compound & space group & method & result \\
\hline
ZnMnTeSe & #160 & r²SCAN+rVV10 & F_vib(200 K) -5 meV per atom \\
CuGaTeSe & #160 & r²SCAN+rVV10 & F_vib(200 K) -5 meV per atom \\
Zn2P2S7 & #5 & r²SCAN & F_vib(298 K) 8 meV per atom \\
Hg2Ge2AsP3 & C2 & r²SCAN & F_vib(200 K) 9 meV per atom \\
NH4VO(PO4)·H2O & #4 & r²SCAN+U+rVV10 & F_vib(1000 K) -5 meV per atom \\
lithium hydrogen selenite & #19 & r²SCAN & F_vib(600 K) 2 meV per atom \\
selenium monosulfide & #1 & r²SCAN+rVV10 & F_vib(200 K) 5 meV per atom \\
SrGeS2 & #6 & r²SCAN & F_vib(200 K) 8 meV per atom \\
Cd2ZnS3 & #44 & r²SCAN & F_vib(200 K) 9 meV per atom \\
InAl4Sb5 & #44 & r²SCAN+rVV10 & F_vib(200 K) 8 meV per atom \\
Cu2SnS2 & #6 & r²SCAN & F_vib(200 K) -6 meV per atom \\
NiV(PO4)2 & #11 & r²SCAN+U & F_vib(600 K) 7 meV per atom \\
PtSe2F & #2 & r²SCAN+rVV10 & F_vib(298 K) -18 meV per atom \\
Hg3CdTe4 & #31 & r²SCAN+rVV10 & F_vib(100 K) 2 meV per atom \\
MnRuSe2 & #115 & r²SCAN+rVV10 & F_vib(200 K) 8 meV per atom \\
CaNbF6 & #12 & r²SCAN & F_vib(298 K) -3 meV per atom \\